{"formula": "orthorhombic ordered BaZn0.5Cd0.5", "sg": "Imm2", "xc": "HSE06", "volume [Å³ per atom]": 35.7}
{"formula": "monoclinic TiCo2NiSi4", "sg": "Pm", "xc": "PBEsol", "volume [Å³ per atom]": 12.3}
{"formula": "rhombohedral Al3B4N6As", "sg": "R3m", "xc": "r²SCAN", "volume [Å³ per atom]": 9.0}
{"formula": "orthorhombic Hf2CoPd3Ge3", "sg": "Amm2", "xc": "HSE06", "volume [Å³ per atom]": 15.8}